monoclinic hafnium oxide [P2_1/c], F–Ba defect pair (F_i–Ba_Hf), ground-state structure at each charge state q
functional: HSE
remark: it may have changed its form; not checked against measurements
formation energy at -2% (001) biaxial strain relative to the unstrained crystal, charge state -3, Fermi level at the valence band maximum: 725 meV